Calculated properties

crystal  symmetry  system  method  remark  result  expt.
Cs2SrF4  I4/mmm  -  SevenNet-l3i5 (machine-learned potential)  -  G_VRH 13.87 GPa; Hill Young's modulus E_H 35.57 GPa; C11 62.10 GPa; C12 8.19 GPa; C13 13.36 GPa; C33 51.16 GPa  -
Tl2NbSCl5  No. 107  -  LAK  doubtful: it includes the strain energy of another functional's geometry  formation energy -1.5 eV/atom  -
Sc-Co-Ag compound Sc3CoAg2  No. 123  biaxially strained by +0.75% in the (001) plane  PET-OMat-S (machine-learned potential)  -  elastic strain energy 0.520 meV per atom; avg. in-plane stress (+ = tension) 0.604 GPa  -
C8H16N2O8S2  No. 2  at a pressure of 4 GPa  DD-RSH-CAM  -  calculated VBM–CBM gap 6.4 eV  -
V-W-Mo compound V2W2Mo3  No. 12  biaxially strained by -0.75% in the (001) plane  r²SCAN  -  DOS near E_F (about ±0.2 eV) 0.485 states/eV per atom; elastic strain energy 2.492 meV per atom; avg. in-plane stress (+ = tension) -3.497 GPa  -
strontium platinum germanide SrPtGe3  No. 107  -  rev-vdW-DF2  -  calculated VBM–CBM gap 0.0 eV  band gap = 0 eV (BaNiSn3 type, a metal, no gap)
Ti-Cu-Ru compound Ti2Cu3Ru  No. 65  -  HSE06  -  calculated VBM–CBM gap 0.0 eV  -
lanthanum indium sulfide LaInS2  No. 166  -  TM  -  conduction-band effective mass 1.13 m₀  -
MnTeS2  R-3m  +2% biaxial strain in the (0001) plane  r2SCAN-L  -  DOS near E_F (about ±0.2 eV) 0.792 states/eV per atom; Fermi-surface average of v_F 3.415 10⁵ m/s; spin polarization P close to the Fermi level -40.61 %; maximum atom-resolved spin moment 2.190 μB  -
SrMgSSe  No. 160  -  MACE-MPA-0 (machine-learned potential)  -  formation energy -1.7 eV/atom  -
TeSe  No. 1  uniaxial strain ∥ [100]: -1%  HSE06+D3  doubtful: the step to a band edge, which was taken from another method's bands, may not hold here  calculated lowest direct bandgap 1.532 eV  unstrained Se0.5Te0.5 (alloy, P3121): optical gap = 0.75 eV (approximate, nominal composition, optical absorption)
alpha-CsReO4  No. 141  at a pressure of 2 GPa  PET-OMat-S (machine-learned potential)  -  cell volume per atom 21 A^3/atom  -
lithium magnesium oxide Li3MgO  No. 221  -  r2SCAN+rVV10  -  formation energy -0.8 eV/atom  -
CoRu2Cu  P4/mmm  -  PBEsol  -  cell volume per atom 12 A^3/atom  -
Ruddlesden–Popper Ba3Zr2O7  -  -  r²SCAN  -  formation energy -3.5 eV/atom  -
RaSrSTe  No. 11  Pm ordering, 50% unlike pairs  r²SCAN  -  cell volume per atom 37 A^3/atom  -